compound, symmetry, system, method, remark, result
TiIr, P4/mmm, -, vdW-DF3-opt1, -, heat of formation -0.87 eV/atom
Ti6NbMoCu4, "Pmmm, orthorhombic", 2/2 superlattice, r2SCAN meta-GGA, doubtful: it relaxed to a cell whose proportions differ from the given one's by over 8%, calculated E_g 0.00 eV